Computed values

At the r2SCAN+rVV10//rev-vdW-DF2 level, the SiCl<sub>3</sub>N(CH<sub>3</sub>)<sub>2</sub>* → N(CH<sub>3</sub>)<sub>2</sub>* + SiCl<sub>3</sub>* step on the Si-terminated ZrSi<sub>2</sub>(021) slab (bulk axes ordered c < a < b) (remark: not checked against measurements) shows a ΔE<sub>rxn</sub> (species adsorbed separately) of -1.37 eV.
At the r2SCAN+rVV10//rev-vdW-DF2 level, the reaction MoH2Cp2* → MoH2(Cp)* + (Cp)* on Mo/Si-terminated tetragonal MoSi2(110) (remark: this method puts whole depositions too far uphill) shows a ΔE<sub>rxn</sub> (species adsorbed separately) of -0.41 eV.
According to RPBE//rev-vdW-DF2, the reaction CNH* → CN* + H* on Al/Cu-terminated θ-CuAl2(101) (remark: not checked against measurements) has a ΔE<sub>rxn</sub> (species adsorbed separately) of -0.30 eV.
At the r2SCAN+rVV10//rev-vdW-DF2 level, OCCH<sub>2</sub>CC(O)O* dissociation into CH<sub>2</sub>CC(O)O* and CO* on Ir(100) (remark: not checked against measurements) shows a ΔE<sub>rxn</sub> (species adsorbed separately) of -0.94 eV.